DFT results

When the hafnium niobium titanium oxide HfNbTi2O8 (space group Pmmm) is calculated with SevenNet-0 (machine-learned potential), the lowest zone-center optical phonon frequency (negative if imaginary) is -68.35 cm^-1.